Within r²SCAN molecular dynamics, the recoil ejection of F from the surface of aluminum (100) (clean starting surface, added fluorine coverage 12.6 nm⁻²) (T = 0 K, cell area A = 1.27 nm², E_recoil = 9.717 eV, outward and ⊥ surface, outermost F bound to 2 substrate Al atoms, single trajectory) (remark: the fragment may still share charge with the slab where its flight was stopped) is found to have an instantaneous restoring force experienced by F at time 5.56 fs of 4.12 eV/Å, an instantaneous restoring force experienced by F at time 11.84 fs of 3.90 eV/Å, an instantaneous restoring force experienced by F at time 17.94 fs of 2.93 eV/Å, an instantaneous restoring force experienced by F at time 26.51 fs of 1.98 eV/Å, an instantaneous restoring force experienced by F at time 36.59 fs of 1.08 eV/Å and an instantaneous restoring force experienced by F at time 46.11 fs of 0.67 eV/Å.
Within r²SCAN molecular dynamics, the recoil ejection of F from the surface of F-covered AlN(0001), θ = 0.75 per top Al atom (F atom 0.49 Å below the topmost atom, with 2 F-Al bonds to the surface, 8.005 eV recoil along the outward surface normal, 1.00 nm² cell, 0 K, single trajectory) (remark: the fragment may still share charge with the slab where its flight was stopped) is found to have an instantaneous restoring force experienced by F at time 6.11 fs of 3.15 eV/Å, an instantaneous restoring force experienced by F at time 12.93 fs of 3.21 eV/Å, an instantaneous restoring force experienced by F at time 19.49 fs of 2.49 eV/Å, an instantaneous restoring force experienced by F at time 28.68 fs of 1.71 eV/Å, an instantaneous restoring force experienced by F at time 39.5 fs of 1.12 eV/Å and an instantaneous restoring force experienced by F at time 49.66 fs of 0.57 eV/Å.